First-principles data

With r²SCAN ΔSCF on r²SCAN+rVV10 geometries, we obtain for a Cl atom (in Cl2OW; bonded to W; one of 2 alike) of reacted WOCl4 (split into Cl2OW (on Si) and 2 × Cl (on Si)) on bare Si(100), with buckled dimers (p(2×2)) (coverage 0.85 per nm²) (remark: not checked against measurements; other products may be lower; less sure, as electrons probably drifted into a level that the hole pulls down) a Cl 2p3/2 core-electron binding energy shift (ΔCEBE) relative to Cl bound to W in an isolated WOCl₄ molecule of -1.58 eV and a final-state term of ΔBE(Cl 2p3/2) vs. gas-phase WOCl₄ (reference Cl bonded to W) of -1.79 eV.